DFT results

[PBE0-D3(BJ)//ωB97X-D3(BJ)] gas-phase dissociative electron attachment e⁻ + SiH3(CH2Ph) → SiH3 + CH2Ph⁻ (remark: not checked against measurements): thermochemical threshold Eth(0 K) = 2.23 eV
[binary-encounter-Bethe (BEB) theory on Hartree-Fock orbitals with an ωB97M-V threshold] gaseous ReO2F2, name: difluorodioxorhenium (remark: not checked against measurements; its ionization threshold is unsure; Hartree-Fock's electronic state may differ from DFT's): σ_ion (total, electron impact, 12 eV) = 0.0590 Å², σ_ion (total, electron impact, 15 eV) = 0.193 Å², σ_ion (total, electron impact, 20 eV) = 0.960 Å², σ_ion (total, electron impact, 30 eV) = 3.38 Å², σ_ion (total, electron impact, 50 eV) = 6.01 Å², σ_ion (total, electron impact, 70 eV) = 7.13 Å²
[DFT-r2SCAN] wurtzite-structure AlN containing 25 at.% magnesium and 12.5 at.% vanadium relative to total cations, fully relaxed, single Al30Mg12V6N48 SQS, single domain (remark: not checked against measurements; the gap is narrow, which makes responses unsure): elastic modulus C11 = 316 GPa, elastic modulus C12 = 125 GPa, elastic modulus C13 = 109 GPa, elastic modulus C33 = 251 GPa, elastic modulus C44 = 94 GPa
[RPBE//rev-vdW-DF2] atomic Br adsorbed on Si-terminated C54-TiSi2(111) (remark: the same calculation in rev-vdW-DF2 missed its lab check on binding energies): harmonic Gibbs free energy of adsorption at 10 Pa and 200 °C = -1.44 eV, harmonic Gibbs free energy of adsorption at 10 Pa and 300 °C = -1.24 eV, harmonic Gibbs free energy of adsorption at 10 Pa and 400 °C = -1.04 eV
[r2SCAN+rVV10] magnesium-doped ZnO, hexagonal BN-like polymorph with planarity enforced, 33.3% cation-site doping, εxx = εyy = +2% referred to the wurtzite phase's (0001) plane, one SQS realization, Zn32Mg16O48 (remark: not checked against measurements): lattice constant a = 3.304 Å, c-axis lattice constant = 4.548 Å
[HSE06-D3//r2SCAN+rVV10] XeF2 on clean Si0.5Ge0.5(100), p(2×2) reconstruction with asymmetric (buckled) dimers, coverage 0.82 per nm², reacted: split into Xe (unbound) and 2 × F (on Si), 2 Xe-F bonds opened (remark: the same calculation in r2SCAN+rVV10 missed its lab check; one random arrangement of the alloy): reactive adsorption energy E_ads vs. gas-phase adsorbate (more negative = stronger binding) = -8.05 eV
[ωB97X-D3(BJ)] gaseous WF4Cl, name: chlorotetrafluorotungsten: net atomic charge of tungsten in the Hirshfeld scheme = 0.84 e, algebraically smallest Hirshfeld charge of an individual fluorine atom = -0.24 e, most positive Hirshfeld charge on a single F atom = -0.15 e, net atomic charge of chlorine in the Hirshfeld scheme = -0.07 e, net Hirshfeld spin population at the W site = 0.76, lowest Hirshfeld atomic spin density among the F atoms = 0.01
[r2SCAN+rVV10//rev-vdW-DF2] decomposition of adsorbed cyclo[CH2CH2CH2CH2CH2] to adsorbed cyclo[CH2CH2CH2CH2CH] and adsorbed H on Si-terminated tetragonal MoSi2(112) (remark: the same calculation in rev-vdW-DF2 missed its lab check): activation barrier relative to the adsorbed reactant = 1.17 eV, ETS relative to the gas-phase reactant = 0.74 eV
[HSE06+D3(BJ)//r2SCAN+rVV10] Sb_6 on clean GaN(10-10), no chemical reaction with the support (remark: the same calculation in r2SCAN+rVV10 missed its lab check; a larger cell may hold a lower, longer shape; the flat form isn't level): energy of the heaped or upright form less the flat-lying form = -0.53 eV
[ωB97M-V/C-PCM//B3LYP-D4] SiHF(GeH3)2 + H2O reaction yielding SiF(OH)(GeH3)2 + H2 in water, non-ionized species at 1 mol·L⁻¹ in pure water, solvent not modeled explicitly (remark: checked against only a few measurements): Gibbs free energy of reaction at 25 °C = -84.8 kJ/mol
[optB88-vdW//rev-vdW-DF2] the reaction Ru(C2H5)(CO)2* → Ru(CO)2* + C2H5* on Ru(0001) (remark: the same calculation in rev-vdW-DF2 missed its lab check): activation barrier relative to the adsorbed reactant = 0.85 eV
[ωB97X-D3(BJ)] gaseous PdCp(OH)⁻, doublet, anion of: (cyclopentadienyl)(hydroxo)palladium: net atomic charge of palladium in the Hirshfeld scheme = 0.40 e, total Hirshfeld charge of the cyclopentadienyl group = -0.83 e, Hirshfeld (stockholder) charge of coordinated OH = -0.56 e, net Hirshfeld spin population at the Pd site = 0.74, Hirshfeld α − β electron population of the cyclopentadienyl ligand = 0.17, unpaired spin population on the hydroxyl ligand from Hirshfeld analysis = 0.10
[ωB97M-V/SMD//B3LYP-D4] the aqueous cleavage of the Ga-O bond of Ga(OH)2(H2O)-OZn(OH)(H2O)2 (a cluster model of an oxide of In, Ga, Zn or Sn, such as IGZO or ITO) by H3PO4, 3 further explicit waters, etchant at 1 mol/L, a path on which the metal first binds the new group (remark: this method missed its lab check; the metal has fewer neighbors than in many solids, so may react far more easily than its film; the metal may hold too few waters; ωB97M-V's barriers on metals are below measured ones; forms with a further bridge, which can be much lower, were left out): Gibbs free energy of activation ΔG‡ at 25 °C for the greatest climb from the reactants or any previously reached minimum = 45.2 kJ/mol, log10 of the pseudo-first-order Eyring rate constant per bond in s⁻¹ at 25 °C and 1 mol/L etchant = 4.9
[DFT-HSE06] c-BN, Cu substituting for B, lowest-energy configuration for each charge state (remark: not checked against measurements): E_f(strained) − E_f(unstrained) for q = -1 at EF = E_VBM, hydrostatic ΔV/V0 = -1.5% = 361 meV, E_f(strained) − E_f(unstrained) for q = -1 at EF = E_VBM, hydrostatic ΔV/V0 = +1.5% = -353 meV, formation energy relative to the unstrained crystal at -2% biaxial strain in the (001) plane, most stable orientation, defect charge -1, Fermi energy at the valence band edge = 562 meV, formation energy relative to the unstrained crystal at +2% biaxial strain in the (001) plane, most stable orientation, defect charge -1, Fermi energy at the valence band edge = -1061 meV, formation enthalpy change of the defect in charge state -1 with uniaxial loading along [110] to -1% strain, preferred orientation, Fermi energy at the valence-band edge = 95 meV, formation enthalpy change of the defect in charge state -1 with uniaxial loading along [110] to +1% strain, preferred orientation, Fermi energy at the valence-band edge = -273 meV
[DFT-PBEsol] Ti_5 on clean TiN(100), best structure from the search, no reaction with the substrate (remark: the same calculation in r2SCAN+rVV10 missed its lab check): Eb/n relative to isolated adatoms (positive = attractive) = 1.42 eV, dissociation energy for loss of one atom as an isolated adatom = 1.30 eV, energy per atom relative to the bulk metal = 0.95 eV, average energy per atom needed to remove all atoms of the cluster from the surface to vacuum as free atoms = 4.87 eV, reaction energy for dissociation into adsorbed fragments of 3 and 2 atoms = 2.40 eV
[ωB97M-V/C-PCM//B3LYP-D4] the aqueous cleavage of the Si-Si bond of SiH(OSiH3)2-SiH3 (a cluster model of silicon's native oxide) by HF, 3 further explicit waters, etchant at 1 mol/L, associative path (remark: this method missed its lab check; the change with temperature is unreliable): log10 of the pseudo-first-order Eyring rate constant per bond in s⁻¹ at 80 °C and 1 mol/L etchant = -4.2